According to PBEsol, Au2Ag (space group Immm, #71) (ε_biax = -1.5% in the (001) plane) (remark: without LO-TO splitting) has a highest phonon wavenumber at q = 0 (without LO–TO splitting) of 150 cm⁻¹.

At the r²SCAN level, GaFe3Zr2 (space group P6_3/mmc, #194) shows a net magnetization of 0.65 μB/atom.

According to LDA, PbCs2GeO4 (space group C2, #5) has an electron effective mass m* of 1.27 m_e.

According to LDA, D022 Al3Ti (under uniaxial strain of -2.4% in the [110] direction) has a volume per atom of 14.9 Å³/atom.

According to LDA (VWN), an isolated sheet of RuIrCl6 has an electronic DOS in a window of about ±0.2 eV centered on the Fermi energy of 0.892 states/eV per atom, a spin polarization near the Fermi level of -84.47 % and a maximum local spin moment of 0.584 μ_B.

At the mBJ level, Ga2AlAs3 (space group Imm2) shows a calculated VBM–CBM gap of 1.87 eV.

At the PBE level, Al3SbAs2 (space group P3m1) (-4.5% biaxial strain in the (0001) plane) shows a volume per atom of 24.0 Å³/atom.

At the PBEsol level, Ti3HfSe5O3 (space group Pmm2, #25) (pressurized to 6 GPa) shows a lattice parameter along the a axis of 3.221 Å, a b of 8.652 Å, a unit cell dimension c of 7.557 Å, a crystallographic density Dx of 6.031 g cm⁻³, an average nearest-neighbour interatomic distance of 2.120 Å and a shortest Hf–neighbor distance in the first coordination shell of 1.993 Å.

According to PET-OMat-S (machine-learned potential), MnCoCu2O4 (space group I-4m2, #119) (remark: doubtful: it relaxed to a cell whose proportions differ from the given one's by over 8%) has a C44 of 35.94 GPa, a polycrystalline Poisson's ratio ν (Hill average) of 0.348, a longitudinal wave speed cL in a polycrystal of 5.444 km/s, a polycrystalline shear wave velocity of 2.631 km/s and a Debye temperature from elastic wave velocities of 402.2 K.

At the GFN1-xTB (tight binding) level, Ti3TaC4 (space group P-43m, #215) shows a GH of 31.02 GPa, an E_Hill of 88.18 GPa, a C11 of 234.0 GPa, a C12 of 162.7 GPa and a C44 of 28.27 GPa.

According to HSEsol, GaB3N2Sb2 (space group Pmm2) has a calculated VBM–CBM gap of 0.00 eV.

According to PBE, Li2GeS3 (space group Cc, #9) (+2.25% [001]/[010] shear strain) has an E_strain of 0.762 meV per atom and a shear stress τ of 0.522 GPa.

At the PET-OMAD-S (machine-learned potential) level, BiPb2ScS6 (space group Fm-3m, #225) (remark: without LO-TO splitting) shows a highest phonon wavenumber at q = 0 (without LO–TO splitting) of 389 cm⁻¹.

At the r²SCAN level, VAg2AsO6 (space group P-1, #2) shows a maximum local spin moment of 0.000 μ_B.

According to r2SCAN+D4, willemite-II Si3N4 (space group I-43d, #220) (remark: doubtful: it includes the strain energy of another functional's geometry) has an E − E(P63/m) of 90.64 meV per atom.

According to PBE, eta-carbide Mn3Mo3C has a net magnetization of 0.17 μB/atom.